{"compound": "LaYH₂O₄", "space_group": "Pm", "method": "GW (G₀W₀@PBE)", "calculated minimum vertical band gap [eV]": 5.777}